Computed values

HSE06 (partly with r2SCAN force constants) + T-matrix and Boltzmann transport gives H on As's site in zinc-blende GaAs (F-43m) (charge +2, H relaxed off the site, no free-carrier scattering) (remark: the same calculation in r2SCAN missed its lab check on dopants that give free carriers; the defect's scattering is probably a little low; rough, as an atom is too loosely held to be harmonic) a lattice contribution to the thermal conductivity at room temperature with 1 × 10¹⁷ defects per cm³ of 46.0 W/mK, a κ_lat(300 K) at a defect concentration of 1×10¹⁸ cm⁻³ of 44.1 W/mK, a 300 K lattice thermal conductivity at a defect density of 1E19 cm-3 of 33.5 W/mK, a lattice thermal conductivity (LTC) with 1 × 10^20 defects/cm^3 at room temperature of 15.0 W/mK and a 300 K lattice thermal conductivity at a defect density of 1E21 cm-3 of 4.82 W/mK.
PBEsol (partly with r2SCAN force constants) + T-matrix and Boltzmann transport gives a vacancy on O's site in bixbyite In2O3 (Ia-3) (neutral, 1e20 defects/cm³) (remark: the same calculation in r2SCAN missed its lab check; a lower structure may have been missed; this charge state may not be the stable one) a 300 K lattice thermal conductivity with phonon MFPs boundary-limited to 20 nm of 3.14 W/mK, a 300 K lattice thermal conductivity with phonon MFPs boundary-limited to 100 nm of 4.64 W/mK and a 300 K lattice thermal conductivity with phonon MFPs boundary-limited to 1000 nm of 6.99 W/mK.